At the DFT-HSE06 level, RbNaCdTe2 (P2/c, #13) shows a calculated VBM–CBM gap of 2.26 eV.

At the HSE12s level, VRuFeIn (F-43m, #216) (remark: doubtful) shows a calculated VBM–CBM gap of 1.22 eV.

At the evGW@r²SCAN level, C5H3Cl2N (Fmm2, #42) shows a calculated VBM–CBM gap of 7.17 eV.

When unstrained ZnSiP2 (I-42d) is measured, the band gap is 2.14 eV (124 K, pseudodirect or indirect, weak, E perpendicular to c, possibly defect-related, absorption). At the r²SCANh level, ZnSiP2 (Pna21) (-1.5% uniaxial strain along [100]) shows a calculated VBM–CBM gap of 2.09 eV.

At the HSE03 level, NaBaLaBr6 (P3, #143) shows a calculated VBM–CBM gap of 4.93 eV.

According to AM05, Ti2W3Ni (C2, #5) (at 4 GPa) has a calculated VBM–CBM gap of 0.00 eV.

At the HSE06+D3(BJ) level, Sb3Ga3N5As (P3m1, #156) shows a calculated VBM–CBM gap of 0.00 eV.

According to DFT-r2SCAN, Cs2RbHg12As9 (Cmmm, #65) has a calculated VBM–CBM gap of 0.00 eV.

At the r²SCAN+rVV10 level, Cu4STe3 (P4mm) (on the lattice of Fe4STe3) shows a calculated VBM–CBM gap of 0.00 eV.

Measurements on unstrained C (phase not stated) find a band gap of 5.2 eV. According to DFT-HSE06, C (C2/m, #12) (uniaxially strained by -1% along [100]) has a calculated VBM–CBM gap of 4.73 eV.

At the B3LYP level, SrPb2SnTe3S (Pm, #6) (uniaxially strained by +1% along [100]) shows a calculated VBM–CBM gap of 1.58 eV.

According to DFT-PBEsol, Co2Pt7 (P-31m, #162) has a calculated VBM–CBM gap of 0.00 eV.